Computed values

r2SCAN gives NbW<sub>2</sub>Mo [Pm, monoclinic] (+0.75% strain applied along the [100] axis) an a-axis length of 2.784 Å, a lattice parameter b of 4.500 Å, a c of 5.298 Å, a crystallographic density D<sub>x</sub> of 14.14 g/cm3, an average distance from each atom to its closest neighbor of 2.753 Å and a shortest Mo–neighbor distance in the first coordination shell of 2.752 Å. r²SCAN+D4 predicts that Ga<sub>2</sub>TeSe [P-3m1, trigonal] (uniaxial strain ∥ [0001]: -3.6%, transverse dimensions constant) has an energy relative to the unstrained structure of 3.896 meV atom⁻¹ and an applied uniaxial stress (σ > 0 for tension) of -1.252 GPa.